Simulation summary

monoclinic ZrO2 in P21/c, Co on Zr's site, charge +1, spin 2, about C1 symmetry, nucleus: Co with 6 O at 1.73 to 2.19 Å, part of the defect and with the most spin / hybrid DFT (HSE06) (remark: transition-metal guests' couplings missed their lab check; a lower, rearranged state exists; the ground state is unsure; the orbital term is left out, and may be large) / one-third of the trace of the ⁵⁹Co hyperfine tensor -67.8 MHz / anisotropic ⁵⁹Co hyperfine parameter b (A∥ = a + 2b) 30.3 MHz
clean W(110) surface, Si atom (in Cl3Si; bonded to 3 Cl, and to 3 W of the surface) of the adsorbed product of the step SiCl4 → SiCl3* + Cl*, θ = 0.88 nm⁻² / r2SCAN ΔSCF on r2SCAN+rVV10 geometries (remark: its lab check passed, but had no case like this; the product may have lower forms) / binding energy of the Si 2p3/2 photoemission line (zero at the Fermi level, calibrated using one measured line) 101.31 eV
gas-phase dissociative ionization e⁻ + AcOnBu → CH3CH2CH2CHOC(O)CH3 + H⁺ + 2 e⁻, parent molecule: butyl acetate / CCSD(T)//ωB97X-D3(BJ) / thermodynamic energy threshold E_thr at 0 K 17.77 eV
bare Al(111) surface, ordered monolayer of the thiol C10H5F17S (R-SH → RS* + ½ H2, R = 1H,1H,2H,2H-perfluorodecyl), surface density 2.42 molecules per nm², 1 in each cell / rev-vdW-DF2 (remark: this kind of calculation missed its lab check; such changes were mostly too negative; a thicker slab binds a little more weakly) / work-function modification Δϕ due to the coating 0.13 eV
monoclinic Ga2O3, pair made of Hf replacing Ga and Li replacing Ga, charge +1, spin 1, on the Ga site with 4 O at a mean 1.84 Å and the Ga site with 6 O at a mean 2.00 Å, about C1 symmetry, nucleus: Ga with 4 O at 1.82 to 1.89 Å, 3.55 Å from the atom with the most spin / PBEsol on HSE06 geometries (remark: the sign means little, as η is near 1) / C_Q(⁶⁹Ga) -20.1 MHz
fluorinated monoclinic HfO2(-111), with 18.3 F per nm², ligand transfer F* + CH3COOH → CH3COO* + HF, which hands CH3COO to a top Hf atom (originally bonded to 5 F and 3 O), 1.31 nm² cell / rev-vdW-DF2//r2SCAN+rVV10 (remark: r2SCAN+rVV10 missed its lab check on barriers; a lower path may exist; other bonds change too; the saddle may be that of another motion; the starting site has a lower form; the surface is metastable, as it has a lower form) / intrinsic activation energy (relative to the adsorbed reactant) 1.72 eV / TS energy relative to separated reactants 0.48 eV / backward barrier from the adsorbed product state 0.84 eV
amorphous In-Ga oxide (In:Ga = 3:1), Ga atom (bonded to 4 O; 3.77 Å from the defect) at an O vacancy (charge +2; the missing O was bonded to 3 In and 1 Ga; nearest metals In at 2.1 Å, Ga at 2.4 Å, In at 2.5 Å, In at 2.7 Å and Ga at 3.3 Å) / HSE06 on r2SCAN geometries (remark: such values missed their lab check; a learned potential made the glass; the sign means little, as η is near 1) / NQCC C_Q for Ga-71 -6.1 MHz
NbN in P-6m2, Cl trapped at a vacancy of N, Cl next to 6 Nb and 8 N, including the vacancy's formation, Cl taken from HCl with release of H2, removed N referred to the pure element / RPBE on rescaled r2SCAN geometries (remark: not checked against measurements) / E_sol (no ZPE) 5.17 eV / ΔE_sol (with r2SCAN ZPE correction) 5.20 eV
the aqueous cleavage of the Ge-Si bond of GeH2(SiH3)-SiH3 (a cluster model of SiGe) by water, 4 further explicit waters, in pure water, direct path with no adduct / PBE0-D3(BJ)/SMD//B3LYP-D4 (remark: this method missed its lab check; in ωB97M-V/SMD it lies below a neighboring minimum, so is no barrier from that side) / relative Gibbs energy of TS2 (Ge-O cleavage and H transfer, 25 °C, separated reactants = 0) 177.1 kJ/mol
amorphous InGaZnO_x (In/Ga/Zn molar ratio 1/4/1), Ga atom (bonded to 4 O at 1.84 to 1.94 Å), defect-free quenched configuration #8 / HSE06 on r2SCAN geometries (remark: such values missed their lab check; a learned potential made the glass) / NQCC C_Q for Ga-71 -13.4 MHz
P diffusion along the coincidence-site-lattice interface between Ru(0001) and Ti-terminated TiN(111), periodic interface cell with 16:13 surface cells, 13.9° between the lattices, TiN strain 0.3% × 0.3% / DFT (r2SCAN) (remark: this method missed its lab check; an idealized interface) / activation energy Q for diffusion parallel to [2-1-10], incl. any defect formation 3.59 eV / activation energy Q for diffusion parallel to [01-10], incl. any defect formation 3.59 eV / activation energy difference relative to bulk diffusion, along the easiest direction -0.03 eV / lowest grain-boundary diffusion activation energy relative to bulk, including the segregation energy -1.42 eV
NF3 adsorbed on bare Cu2O(111), coverage 0.81 per nm², reacted: split into NO (with O from the surface, unbound) and 3 × F (on Cu), 3 F-N bonds opened / RPBE-D3//r2SCAN+rVV10 (remark: not checked against measurements; other products may be lower) / adsorption energy of the reacted state relative to the gas-phase molecule (negative if exothermic) -3.55 eV
bare TiN(100) surface, ordered monolayer of the sulfonic acid C6H6O3S (R-SO3H → RSO3* + ½ H2, R = phenyl), surface density 4.48 molecules per nm², 2 in each cell / r2SCAN+rVV10 on rev-vdW-DF2 geometries (remark: not checked against measurements) / monolayer formation energy per molecule from the uncoated substrate and the vapor (negative values favorable) -3.05 eV / work function of the surface without the monolayer 2.79 eV
gas-phase formation of SiF3OCH(CH3)2 and HF from SiF4 and CH3CH(CH3)OH by protonolysis / r2SCAN-D4//ωB97X-D3(BJ) / ΔH of reaction at 298 K 26.7 kJ/mol
Mn at an Al site of the [-111] Σ7 (321) symmetric tilt grain boundary in RuAl with the CsCl structure, 1 solute atom per 1.00 nm² / RPBE (remark: not checked against measurements) / free-surface minus interface segregation energy per solute atom (Rice-Wang, negative = embrittling), with the most stable site on either fracture surface 0.20 eV
β-Ga2O3 (C2/m) with Ce on 1.67% of the Ga sites (6.3×10²⁰ cm⁻³), periodic array of neutral dopants, site beside 6 O, at the undoped r2SCAN lattice, no spin-orbit coupling / LAK on r2SCAN geometries (remark: not checked against measurements; dopant states pin the Fermi level, so the carrier count is an estimate) / mean energy of the lowest majority-spin Ce f level in the conduction band (above the valence band edge) 3.66 eV / bottom of the lowest majority-spin Ce f level in the conduction band (above the valence band edge) 3.66 eV / top of the lowest majority-spin Ce f level in the conduction band (above the valence band edge) 3.66 eV / filling of the lowest majority-spin Ce f level in the conduction band 83 % / share on Ce of the lowest majority-spin Ce f level in the conduction band 98 %